Calculated properties

crystal, space group, method, computed band gap [eV]
GdCl3, P63/m, hybrid DFT (HSE06), 5.28
CdTa₂O₆ (cadmium metatantalate), No. 60, hybrid DFT (HSE06), 5.69